Calculated properties

1. Eu1 Hf1 O3 (Imma, no. 74): r²SCAN+U, with Eu²⁺ and U = 5 eV energy gap E_g including the 4f states at the r2SCAN+U level 2.23 eV
2. EuZr(BO3)2 (P63/m): r²SCAN+U, with Eu²⁺ and U = 5 eV energy gap E_g including the 4f states at the r2SCAN+U level 2.81 eV
3. Eu1 F6 Ga1 Li1 (P312, no. 149): r²SCAN+U, with Eu²⁺ and U = 5 eV energy gap E_g including the 4f states at the r2SCAN+U level 2.63 eV
4. M'-type europium orthotantalate, U: 5, valence: 3: r²SCAN+U, with Eu³⁺ and U = 5 eV energy gap E_g including the 4f states at the r2SCAN+U level 2.29 eV
5. Ba3Yb2O5Te (P4/mmm), U: 5, valence: 3: r²SCAN+U, with Yb³⁺ and U = 5 eV energy gap E_g including the 4f states at the r2SCAN+U level 1.97 eV
6. Bi2 Eu1 O4 (C2/m, no. 12): r²SCAN+U, with Eu²⁺ and U = 5 eV energy gap E_g including the 4f states at the r2SCAN+U level 0.00 eV
7. Li2EuSe2 (P-3m1): r²SCAN+U, with Eu²⁺ and U = 5 eV energy gap E_g including the 4f states at the r2SCAN+U level 2.11 eV
8. Eu1 I2 La1 O2 (Pmma, no. 51), U: 5, valence: 3: r²SCAN+U, with Eu³⁺ and U = 5 eV energy gap E_g including the 4f states at the r2SCAN+U level 0.75 eV
9. LiEuGaS3 (Cmcm): r²SCAN+U, with Eu²⁺ and U = 5 eV energy gap E_g including the 4f states at the r2SCAN+U level 1.47 eV
10. EuGa2O(BO3)2 (C2): r²SCAN+U, with Eu²⁺ and U = 5 eV energy gap E_g including the 4f states at the r2SCAN+U level 2.09 eV
11. europium thiosilicate (Eu₂SiS₄) (P2₁, no. 4): r²SCAN+U, with Eu²⁺ and U = 5 eV energy gap E_g including the 4f states at the r2SCAN+U level 2.07 eV
12. Bi2 Cl1 Eu1 O4 (P4/mmm, no. 123), U: 5, valence: 3: r²SCAN+U, with Eu³⁺ and U = 5 eV energy gap E_g including the 4f states at the r2SCAN+U level 1.78 eV